{"formula": "H3PO4-induced splitting of Si(NH2)3-N(CH3)2 (SiCN model cluster) at its Si–N bond under aqueous conditions", "case": "3 further explicit waters, etchant at 1 mol/L, associative path", "xc": "ωB97M-V/C-PCM//B3LYP-D4", "remark": "this method missed its lab check; probably overstates the barrier, as another protonated group would leave first; ωB97M-V's Si-N barriers are far below those from measured etch rates", "Gibbs energy barrier at 25 °C (largest rise from the reactants or any minimum reached first) [kJ/mol]": 47.5, "log10 of the Eyring rate per bond in s⁻¹ (25 °C, 1 mol/L of etchant)": 4.5}
{"formula": "NH2 adlayer on the Mo/N-terminated β-Mo2N(001) surface", "case": "1.08 nm² cell", "xc": "rev-vdW-DF2", "work function (0.9 per nm²) [eV]": 3.92, "mean Bader charge per adsorbate (0.9 per nm²) [e]": -0.49, "work function (3.7 per nm²) [eV]": 3.27, "mean Bader charge per adsorbate (3.7 per nm²) [e]": -0.51, "work function (5.6 per nm²) [eV]": 2.84, "mean Bader charge per adsorbate (5.6 per nm²) [e]": -0.52}
{"formula": "Co 2-atom cluster on α-cristobalite SiO2(101) with 4.9 F per square nanometre", "case": "lowest form found, unreacted with the surface", "xc": "r2SCAN+rVV10", "remark": "this method missed its lab check; the flat form isn't level", "binding energy per atom against isolated adatoms (positive if bound) [eV]": 1.16, "energy to detach one atom as an isolated adatom [eV]": 2.32, "binding energy per atom against free atoms (positive if bound) [eV]": 1.44}
{"formula": "β-Si3N4 (0001) with surface densities of 6.0 nm⁻² for OH and 6.0 nm⁻² for NH", "case": "Cl atom (bonded to Hf; accepting an H bond from N, accepting an H bond from O; one of 4 alike) of intact adsorbed HfCl4, coverage 0.67 per nm²", "xc": "r2SCAN ΔSCF on r2SCAN+rVV10 geometries", "remark": "not checked against measurements; the surface is metastable, as it has a lower form; a bond of the surface opens", "core-level Cl 2p3/2 binding-energy shift (relative to Cl bonded to Hf in gaseous HfCl4) [eV]": -1.74, "initial-state part of the Cl 2p3/2 shift (relative to Cl bonded to Hf in gaseous HfCl4) [eV]": -0.72, "final-state (screening) part of the Cl 2p3/2 shift (relative to Cl bonded to Hf in gaseous HfCl4) [eV]": -1.02}
{"formula": "gaseous Li(OAc)", "case": "name: (acetato)lithium", "xc": "ωB97M-V//ωB97X-D3(BJ)", "O 2p share of the orbital emptied by vertical ionization [%]": 96, "root-mean-square radius of the orbital emptied by vertical ionization [Å]": 1.4}
{"formula": "B2 PdAl", "sg": "Pm-3m", "case": "r2SCAN structure", "xc": "PBEsol + Boltzmann transport with a constant relaxation time", "remark": "the same calculation in r2SCAN missed its lab check on Hall coefficients for a constant mean free path", "ordinary weak-field Hall coefficient at 295 K (negative if electron-like) [×10⁻¹⁰ m³/C]": 0.443}
{"formula": "a free-standing (10-10) film of 12 cation layers cut from α (corundum, R-3c) Al2O3", "case": "indexed on a 4.8 × 4.8 × 13.0 Å cell, with 3 HF taken up on each face per 62 Å² cell", "xc": "r2SCAN+rVV10", "remark": "not checked against measurements", "spacing between cation layers 1 and 2 (counted from the surface, mean of both faces) [Å]": 1.384, "spacing between cation layers 2 and 3 (counted from the surface, mean of both faces) [Å]": 1.404, "spacing between cation layers 3 and 4 (counted from the surface, mean of both faces) [Å]": 1.363, "spacing between cation layers 4 and 5 (counted from the surface, mean of both faces) [Å]": 1.375, "spacing between cation layers 5 and 6 (counted from the surface, mean of both faces) [Å]": 1.369, "spacing between cation layers 6 and 7 (counted from the surface, mean of both faces) [Å]": 1.375}
{"formula": "monoclinic ZrO2", "case": "palladium interstitial (Pd_i), in the lowest form on its migration path", "xc": "HSE", "remark": "not checked against measurements", "lowest principal value of the elastic dipole (positive if it expands the crystal) (charge 0) [eV]": 7.6, "middle principal value of the elastic dipole (positive if it expands the crystal) (charge 0) [eV]": 11.4, "highest principal value of the elastic dipole (positive if it expands the crystal) (charge 0) [eV]": 16.6}
{"formula": "molecular O2 trapped interstitially in an amorphous In/Ga/Zn oxide, In:Ga:Zn = 1:1:4", "case": "at a site beside a void where it rests at charge 0 as a triplet O2 molecule, with O bonded to Zn at 2.48 Å, and O bonded to no metal", "xc": "HISS", "remark": "a learned potential made the glass; not checked against measurements, and a related check on crystals missed; one site in one model", "transition level below conduction band (0/-2) [eV]": 1.07, "transition level below conduction band (0/-1) [eV]": 1.11, "transition level below conduction band (-1/-2) [eV]": 1.04}
{"formula": "aqueous conversion of [Ce(SO4)2(OH)(H2O)5]²⁻ (dodecahedral, doublet, ligand bound by 2 sulfuryl O) to [Ce(SO4)2(OH)(H2O)3]²⁻ (pentagonal bipyramidal, doublet, ligand bound by 3 sulfuryl O)", "case": "balanced by liquid water; ligand, in any protonation state: sulfate", "xc": "PBE0-D3(BJ)/SMD//B3LYP-D4 with no outer waters", "remark": "not checked against measurements", "standard Gibbs energy change at 25 °C [kJ/mol]": -16.7}
{"formula": "bare Cu(111)", "case": "C atom (bonded to H and 2 C; one of 3 alike) of intact adsorbed pyridine, coverage 1.14 per nm²", "xc": "RPBE ΔSCF on r2SCAN+rVV10 geometries", "remark": "not checked against measurements; a charge-transfer final state, so the main line may lie higher", "core-level C 1s binding-energy shift (relative to C bonded to H and 2 C in gaseous pyridine, 1.39 and 1.39 Å from its heavy neighbours, after adding the adsorbate-free surface's work function) [eV]": -1.05}
{"formula": "gaseous GeBr3I⁺", "case": "doublet, cation of: tribromoiodogermane", "xc": "ωB97X-D3(BJ)", "Hirshfeld charge on the Ge atom [e]": 0.36, "least positive Hirshfeld charge on one Br atom [e]": 0.07, "most positive Hirshfeld charge on one Br atom [e]": 0.13, "Hirshfeld charge on the I atom [e]": 0.38, "Hirshfeld spin population on the Ge atom": 0.01, "lowest Hirshfeld spin population on one Br atom": 0.00}
{"formula": "gas-phase electron-impact dissociative ionization e + IrOCl2 → IrOCl⁺ + Cl + 2e", "xc": "B2GP-PLYP-D3(BJ)//ωB97X-D3(BJ)", "remark": "not checked against measurements; spin-contaminated", "thermochemical threshold energy at 0 K [eV]": 13.09}
{"formula": "Ta", "sg": "Im-3m", "case": "(112) coherent twin boundary, after sliding sideways from the ideal structure", "xc": "r²SCAN", "remark": "not checked against measurements", "fault energy [mJ/m²]": 255}
{"formula": "NbPt3", "sg": "Pmmn", "case": "r2SCAN structure, axes a < c < b", "xc": "HSE06 + Boltzmann transport with a constant mean free path", "remark": "not checked against measurements", "transverse orbital magnetoresistance Δρ/ρ (averaged over three axes, with field times mean free path at 100 T nm) [%]": 1.3, "transverse orbital magnetoresistance Δρ/ρ (averaged over three axes, with field times mean free path at 1000 T nm) [%]": 41, "longitudinal orbital magnetoresistance Δρ/ρ (averaged over three axes, with field times mean free path at 100 T nm) [%]": 0.64, "longitudinal orbital magnetoresistance Δρ/ρ (averaged over three axes, with field times mean free path at 1000 T nm) [%]": 14}
{"formula": "sinoite (Si2N2O)", "case": "vacant silicon site (Va_Si), charge -3, spin 1/2, about C1 symmetry, nucleus: Si with 3 N at 1.63 to 1.77 Å and 1 O at 1.65 Å, 3.01 Å from the atom with the most spin", "xc": "r2SCAN on HSE06 geometries", "net spin on the atom (in its Voronoi cell) [electrons]": -0.003}